Formula  Case  Theory  Remark  Result
clean Mo(110)  reaction [C4H9S]* + AlCl3 → Cl* + [C4H9S]AlCl2 at a full inhibitor layer of butanethiol (bound by BuSH → C4H9S* + ½ H2; 5.9 per nm²), 1.54 nm² supercell  rev-vdW-DF2//r2SCAN+rVV10  not checked against measurements; from a constrained structure, not a true saddle; the products lie above the transition state; the top may be a constrained point on the way into the layer  E_TS − E(separated reactants) 1.89 eV
amorphous HfO2 with 6.7 × 10¹⁴ F atoms/cm²  reaction Mo(CO)6 → Mo(CO)5* + CO, 1.19 nm² supercell  optB88-vdW//r2SCAN+rVV10  r2SCAN+rVV10 missed its lab check on barriers; one patch of a glass that a learned potential made; the slab has a lower form  E_TS − E(separated reactants) 0.41 eV
bare Ru(0001)  reaction [C5H7O2]* + Ru(tmm)(CO)3 → [C5H7O2]Ru(tmm)(CO)2* + CO (Ru(tmm)(CO)3 = tricarbonyl(trimethylenemethane)ruthenium) at a full inhibitor layer of acetylacetone (enol) (bound by Hacac → C5H7O2* + ½ H2; 2.5 per nm²), less one molecule per cell,, 1.57 nm² cell  rev-vdW-DF2//r2SCAN+rVV10  not checked against measurements; a higher saddle may lie on the way; the top may be a constrained point on the way into the layer  E_TS − E(separated reactants) -0.01 eV
clean W(110)  reaction Hf(NMe2)4 → C8H23HfN4* + H* (by C-H scission; Hf(NMe2)4 = tetrakis(dimethylamido)hafnium) at a full inhibitor layer of butyltrihydroxysilane (bound by Si(nBu)(OH)3 → SiC4H11O3* + ½ H2; 5.4 per nm²), 1.48 nm² supercell  rev-vdW-DF2//r2SCAN+rVV10  not checked against measurements; from a constrained structure, not a true saddle; includes a rearrangement of the surface; other bonds change too; the inhibitors move aside, over an unknown barrier  E_TS − E(separated reactants) 8.16 eV; ΔE‡ (from the adsorbed state) 8.65 eV; transition-state destabilization by the inhibitor (positive if raised), inhibited minus uninhibited surface at their respective best sites 11.20 eV
amorphous SiO2 with 4.1 OH per nm²  reaction [C4H12NSi]* + Mo(MeCp)(CO)2(NO) → [C4H12NSi]Mo(MeCp)(CO)(NO)* + CO (Mo(MeCp)(CO)2(NO) = dicarbonyl(methylcyclopentadienyl)(nitrosyl)molybdenum) at a full inhibitor layer of bis(dimethylamino)dimethylsilane (bound by SiMe2(NMe2)2 + H* → SiC4H12N* + C2H7N; 2.1 per nm²), less one molecule per cell,, 1.45 nm² cell  HSE06-D3(BJ)//r2SCAN+rVV10  not checked against measurements; an unconfirmed saddle; one patch of a glass that a learned potential made; the reference layer relaxed to a lower form; the slab has a lower form  E_TS − E(separated reactants) 1.55 eV; ΔE‡ (from the adsorbed state) 2.40 eV
bare TiN(100)  reaction [C6H5N]H* + MoO2(acac)2 → [C6H5N]MoO(OH)(acac)2* (MoO2(acac)2 = bis(acetylacetonato)dioxomolybdenum) at a full inhibitor layer of aniline (bound by aniline → C6H6N* + ½ H2; 4.5 per nm²), 1.78 nm² cell  r2SCAN+rVV10  not checked against measurements; from a constrained structure, not a true saddle; its electronic state is in doubt  E_TS − E(separated reactants) 4.08 eV; ΔE‡ (from the adsorbed state) 4.76 eV
a-Al2O3 with an OH site density of 7.2 sites/nm²  reaction O-H* + SiHCl3 → O-SiCl3* + H2, 1.11 nm² supercell  rev-vdW-DF2//r2SCAN+rVV10  r2SCAN+rVV10 missed its lab check on barriers; a higher saddle may lie on the way; one patch of a glass that a learned potential made; other bonds change too; the slab has a lower form  E_TS − E(separated reactants) -0.20 eV
Si(110) surface with each topmost Si atom capped by one hydrogen atom  reaction Si-H* + MoOCl4 → Si-MoOCl3* + HCl, 1.25 nm² supercell  rev-vdW-DF2//r2SCAN+rVV10  r2SCAN+rVV10 missed its lab check on barriers; a lower path may exist; a spin crossing wasn't calculated; its electronic state is in doubt  E_TS − E(separated reactants) 0.86 eV
clean Co(0001)  reaction Hf(NMe2)4 → C8H23HfN4* + H* (by C-H scission; Hf(NMe2)4 = tetrakis(dimethylamido)hafnium) at a full inhibitor layer of butanal (bound by butanal → C4H7O* + ½ H2; 6.1 per nm²), less one molecule per cell,, 1.47 nm² supercell  optB88-vdW//r2SCAN+rVV10  not checked against measurements; an unconfirmed saddle; the inhibitors move aside, over an unknown barrier; the reference layer relaxed to a lower form  E_TS − E(separated reactants) 0.92 eV; ΔE‡ (from the adsorbed state) 1.77 eV
clean Cu(111)  reaction HfCp(NMe2)3 → C11H22HfN3* + H* (by C-H scission; HfCp(NMe2)3 = (cyclopentadienyl)tris(dimethylamido)hafnium) at a full inhibitor layer of butyltrihydroxysilane (bound by Si(nBu)(OH)3 → SiC4H11O3* + ½ H2; 5.4 per nm²), 1.48 nm² supercell  rev-vdW-DF2//r2SCAN+rVV10  not checked against measurements; a surface atom is drawn up, over an unknown barrier; from a constrained structure, not a true saddle; the reference layer relaxed to a lower form  E_TS − E(separated reactants) 3.36 eV; ΔE‡ (from the adsorbed state) 3.84 eV; transition-state destabilization by the inhibitor (positive if raised), inhibited minus uninhibited surface at their respective best sites 3.70 eV